* rhombohedral InGa$_{5}$P$_{6}$ (R3): PBEsol lowest optical phonon at the zone centre (negative if imaginary) 67.69 cm⁻¹
* tetragonal Nb$_{4}$Rh$_{4}$Ga$_{2}$BiSb (I$\bar{4}$): MACE-MPA-0 (machine-learned potential) elastic constant C44 69.11 GPa, Poisson's ratio (Hill average) 0.327, longitudinal speed of sound in a polycrystal 5.223 km/s, transverse speed of sound in a polycrystal 2.648 km/s, elastic Debye temperature 328.9 K
* tetragonal LuTi$_{2}$InC (P4/mmm): PBEsol (remark: without LO-TO splitting) highest zone-center phonon 611 cm-1
* L12 LaSn$_{3}$: rSCAN mean Fermi velocity 6.534 10⁵ m/s